## RuAl [Pm-3m, #221], strained along the (100) plane normal, no lateral cell relaxation
GGA-PBEsol results
remark: the structure may change to another form before the highest stress; past the first instability in r2SCAN
true tensile stress (at 27% tensile strain): 35.6 GPa
true tensile stress (at 30% tensile strain): 35.6 GPa
true tensile stress (at 33% tensile strain): 35.9 GPa
true tensile stress (at 36% tensile strain): 36.5 GPa
true tensile stress (at 39% tensile strain): 37.3 GPa
true tensile stress (at 42% tensile strain): 38.1 GPa

## Si [Fd-3m], ordered alloy with O on 1 of 16 Si sites, neutral Si15O cell of symmetry Imm2, in tension along [111], other stresses relaxed
r2SCAN meta-GGA results
remark: the cell distorts with no load, and only one orientation of that was followed
true tensile stress (at 15% tensile strain): 16.8 GPa
true tensile stress (at 17.5% tensile strain): 17.5 GPa
true tensile stress (at 20% tensile strain): 17.3 GPa
true tensile stress (at 22.5% tensile strain): 15.3 GPa

## AlN [P63mc, #186], ordered alloy with Ge on 1 of 8 Al sites, B4 parent lattice, cell formula Al7GeN8, cell symmetry P3m1, total charge 0, tensile axis [0001], uniaxial stress conditions
GGA-PBEsol results
true tensile stress (at 14.2% tensile strain): 30.5 GPa
true tensile stress (at 14.6% tensile strain): 30.7 GPa
true tensile stress (at 15% tensile strain): 30.6 GPa
true tensile stress (at 15.6% tensile strain): 29.9 GPa

## CoSi2 [Fm-3m, #225], CaF2-type, tensile loading along [100] at a fixed hydrostatic tensile stress of 2 GPa, remaining stresses relaxed, σ and ε referenced to the hydrostatic state
r2SCAN meta-GGA results
remark: run without spin, though a magnetic state lies lower at the highest stress; past the first instability in r2SCAN
true tensile stress (at 45% tensile strain): 38.7 GPa
true tensile stress (at 47.5% tensile strain): 39.4 GPa
true tensile stress (at 50% tensile strain): 40.0 GPa
true tensile stress (at 52.5% tensile strain): 40.3 GPa
true tensile stress (at 55% tensile strain): 40.5 GPa
true tensile stress (at 57.5% tensile strain): 40.5 GPa

## Cu [Fm-3m, #225], under uniaxial tension along [110], all other stress components relaxed
GGA-PBEsol results
true tensile stress (at 10% tensile strain): 5.06 GPa

## GaAs [F-43m, #216], [111] tensile test at a constant confining pressure of 8 GPa, other stresses relaxed, stress and strain measured from the hydrostatically compressed state
GGA-PBEsol results
true tensile stress (at 15% tensile strain): 19.2 GPa
true tensile stress (at 17.5% tensile strain): 20.7 GPa
true tensile stress (at 20% tensile strain): 21.5 GPa
true tensile stress (at 22.5% tensile strain): 21.7 GPa
true tensile stress (at 25% tensile strain): 21.5 GPa
true tensile stress (at 27.5% tensile strain): 21.1 GPa

## TiN [Fm-3m, #225], [111] tensile test at a constant confining pressure of 4 GPa, other stresses relaxed, stress and strain measured from the hydrostatically compressed state
RPBE results
remark: past the first instability in r2SCAN
true tensile stress (at 17.5% tensile strain): 62.9 GPa
true tensile stress (at 20% tensile strain): 69.9 GPa
true tensile stress (at 22.5% tensile strain): 76.2 GPa
true tensile stress (at 25% tensile strain): 81.9 GPa
true tensile stress (at 27.5% tensile strain): 87.0 GPa
true tensile stress (at 30% tensile strain): 91.5 GPa

## InP [F-43m, #216], under uniaxial tension along [100], all other stress components relaxed
r2SCAN meta-GGA results
true tensile stress (at 15% tensile strain): 11.1 GPa
true tensile stress (at 17.5% tensile strain): 13.0 GPa
true tensile stress (at 20% tensile strain): 14.8 GPa
true tensile stress (at 22.5% tensile strain): 16.5 GPa
true tensile stress (at 25% tensile strain): 18.0 GPa
true tensile stress (at 27.5% tensile strain): 19.1 GPa

## GaN [P63mc, #186], WZ, [10-10] tension, other σij = 0
r2SCAN meta-GGA results
true tensile stress (at 1% tensile strain): 3.01 GPa
true tensile stress (at 2.5% tensile strain): 7.54 GPa
true tensile stress (at 5% tensile strain): 14.8 GPa
true tensile stress (at 7.5% tensile strain): 21.7 GPa
true tensile stress (at 10% tensile strain): 27.8 GPa
true tensile stress (at 12.5% tensile strain): 33.2 GPa